| Compound | Space group | System | Method | Remark | E_surf [J m⁻²] |
|---|---|---|---|---|---|
| (11-20) MgPb2S2Se surface | P-3m1 | thickness t = 8.1 Å | SevenNet-l3i5 (machine-learned potential) | - | 0.2 |
| (0 1 0) IrSb2 surface | P2_1/c | thickness t = 9.8 Å | SCAN+rVV10 | doubtful: it includes the strain energy of another functional's geometry | 1.4 |
| (0001) IrZn2Ge surface | P6_3/mmc | thickness t = 4.1 Å | r²SCAN | - | 1.3 |
| (1 1 0) NbW surface | Amm2 | thickness t = 8.3 Å | r²SCAN+SOC | doubtful: it includes the strain energy of another functional's geometry | 3.2 |
| HfPd2Ag | P4/mmm | (110) surface, 4.8 Å film | HSE | doubtful: it includes the strain energy of another functional's geometry | 1.3 |
| (1 0 0) MnAu2Ag surface | I-4m2 | thickness t = 4.0 Å | HSEsol | doubtful: it includes the strain energy of another functional's geometry | 1.3 |
| (10-10) Y3AsS2 surface | P-3m1 | thickness t = 3.4 Å | PET-OMAD-S (machine-learned potential) | - | 1.3 |
| (1 0 0) KLiS surface | P4/nmm | thickness t = 12.8 Å | TM | doubtful: it includes the strain energy of another functional's geometry | 0.5 |
| (1 1 0) AgCu2Al surface | P4mm | thickness t = 6.5 Å | GAM | doubtful: it includes the strain energy of another functional's geometry | 1.3 |
| (1 1 0) MoCu surface | P4/mmm | thickness t = 3.6 Å | LDA | - | 2.4 |
| (11-20) CoNiCu2 surface | R-3m | thickness t = 7.4 Å | HISS | doubtful: it includes the strain energy of another functional's geometry | 1.4 |
| (1 0 0) RuNbO4 surface | P-42_1m | thickness t = 9.6 Å | r²SCAN | - | 1.5 |
| (1 0 0) Hf2Au3 surface | P4/nmm | thickness t = 5.3 Å | r²SCAN | - | 2.0 |
| (10-10) CoCuSn2 surface | P-3m1 | thickness t = 6.9 Å | GGA-PBEsol | - | 1.2 |
| (10-10) Ba2Ag3In6 surface | P-62m | thickness t = 14.9 Å | HISS | doubtful: it includes the strain energy of another functional's geometry | 0.6 |
| (0 1 0) Hf2NbVN4 surface | Cm | thickness t = 7.8 Å | r²SCAN | - | 2.7 |